amorphous In47Sn31Si22 oxide by r²SCAN+rVV10 (remark: a learned potential made the glass) → material density 5.769 g/cm³, Young's modulus of elasticity 98.1 GPa, avg. CN of cations 5.29, average bond length 2.033 Å, formation energy per atom -2.03 eV per atom
amorphous As0.31Se0.28S0.41 by r²SCAN+rVV10 (remark: a learned potential made the glass) → material density 3.499 g/cm³, Young's modulus of elasticity 15.0 GPa, average coordination number 2.30, average bond length 2.310 Å, formation energy per atom -0.0102 eV per atom
amorphous Fe0.52Co0.18B0.22P0.08 by DFT (r2SCAN) (remark: a learned potential made the glass) → material density 7.246 g/cm³, average coordination number 11.9, average bond length 2.432 Å, formation energy per atom -0.0650 eV per atom
amorphous Si65Ba35 oxynitride with 29% N by r²SCAN+rVV10 (remark: a learned potential made the glass) → material density 3.948 g/cm³, Young's modulus of elasticity 71.8 GPa, avg. CN of cations 5.21, average bond length 2.258 Å, formation energy per atom -2.56 eV per atom
amorphous Si57Li35Zn8 oxide by r²SCAN+rVV10 (remark: a learned potential made the glass) → material density 2.597 g/cm³, Young's modulus of elasticity 75.1 GPa, avg. CN of cations 4.00, average bond length 1.789 Å, formation energy per atom -2.76 eV per atom
amorphous Ni63Ir28P9 by DFT (r2SCAN) (remark: a learned potential made the glass) → material density 13.05 g/cm³, average coordination number 11.9, average bond length 2.534 Å, formation energy per atom 0.0166 eV per atom
amorphous Zr64Al17Sr14La5 oxynitride with 38% N by r²SCAN+rVV10 (remark: a learned potential made the glass) → material density 5.017 g/cm³, Young's modulus of elasticity 118 GPa, avg. CN of cations 5.67, average bond length 2.211 Å, formation energy per atom -2.74 eV per atom
amorphous In56Mg21Ga16W7 oxide by r²SCAN+rVV10 (remark: a learned potential made the glass) → material density 6.131 g/cm³, Young's modulus of elasticity 104 GPa, avg. CN of cations 5.30, average bond length 2.076 Å, formation energy per atom -2.05 eV per atom
amorphous Mo75Cu15Hf10 by DFT (r2SCAN) (remark: a learned potential made the glass) → material density 10.32 g/cm³, average coordination number 12.7, average bond length 2.865 Å, formation energy per atom 0.280 eV per atom
amorphous As28Si25Se28S19 by r²SCAN+rVV10 (remark: a learned potential made the glass) → material density 3.265 g/cm³, Young's modulus of elasticity 17.7 GPa, average coordination number 2.78, average bond length 2.314 Å, formation energy per atom -0.280 eV per atom
amorphous Hf0.7Sr0.19Zr0.11O1.81 by r²SCAN+rVV10 (remark: a learned potential made the glass) → material density 7.828 g/cm³, Young's modulus of elasticity 117 GPa, avg. CN of cations 6.33, average bond length 2.208 Å, formation energy per atom -3.67 eV per atom
amorphous Fe57B24P19 by DFT (r2SCAN) (remark: a learned potential made the glass) → material density 6.523 g/cm³, average coordination number 10.8, average bond length 2.391 Å, formation energy per atom -0.0612 eV per atom
amorphous As0.37Se0.63 by r²SCAN+rVV10 (remark: a learned potential made the glass) → material density 4.367 g/cm³, Young's modulus of elasticity 14.1 GPa, average coordination number 2.37, average bond length 2.423 Å, formation energy per atom -0.0270 eV per atom
amorphous Ga0.06Ge0.18Se0.76 by a learned potential → mass density ρ_m 4.048 g/cm³, total atomic number density 31.55 atoms/nm³, average coordination number 2.507
amorphous Si0.63Y0.25Ta0.12O1.935 by a learned potential → mass density ρ_m 3.610 g/cm³, total atomic number density 68.98 atoms/nm³, cation coordination number (average) 4.758
amorphous La0.66Hf0.34O1.67 by r²SCAN+rVV10 (remark: a learned potential made the glass) → material density 7.231 g/cm³, Young's modulus of elasticity 102 GPa, avg. CN of cations 6.56, average bond length 2.360 Å, formation energy per atom -3.74 eV per atom
amorphous Co41B24Al20Fe15 by DFT (r2SCAN) (remark: a learned potential made the glass) → material density 6.616 g/cm³, average coordination number 12.1, average bond length 2.435 Å, formation energy per atom -0.123 eV per atom
amorphous Ga13Ge9Se42.9S35.1 by a learned potential → mass density ρ_m 3.478 g/cm³, total atomic number density 34.48 atoms/nm³, average coordination number 2.496
amorphous Si oxynitride with 77% N by r²SCAN+rVV10 (remark: a learned potential made the glass) → material density 2.955 g/cm³, Young's modulus of elasticity 217 GPa, avg. CN of cations 4.02, average bond length 1.722 Å, formation energy per atom -1.43 eV per atom
amorphous Hf58Ge30Si12 oxide by r²SCAN+rVV10 (remark: a learned potential made the glass) → material density 6.755 g/cm³, Young's modulus of elasticity 105 GPa, avg. CN of cations 5.38, average bond length 1.984 Å, formation energy per atom -3.01 eV per atom
amorphous Al0.42Sr0.34Ti0.16Hf0.08O1.45 by r²SCAN+rVV10 (remark: a learned potential made the glass) → material density 4.205 g/cm³, Young's modulus of elasticity 81.6 GPa, avg. CN of cations 5.35, average bond length 2.174 Å, formation energy per atom -3.34 eV per atom
amorphous La0.4Sr0.36Zr0.24O1.44 by r²SCAN+rVV10 (remark: a learned potential made the glass) → material density 5.419 g/cm³, Young's modulus of elasticity 79.2 GPa, avg. CN of cations 6.14, average bond length 2.408 Å, formation energy per atom -3.49 eV per atom
amorphous Co0.72Fe0.18P0.1 by DFT (r2SCAN) (remark: a learned potential made the glass) → material density 8.266 g/cm³, average coordination number 12.6, average bond length 2.520 Å, formation energy per atom -0.0145 eV per atom
amorphous Si90Al10 oxynitride with 51% N by r²SCAN+rVV10 (remark: a learned potential made the glass) → material density 2.773 g/cm³, Young's modulus of elasticity 167 GPa, avg. CN of cations 4.01, average bond length 1.706 Å, formation energy per atom -1.91 eV per atom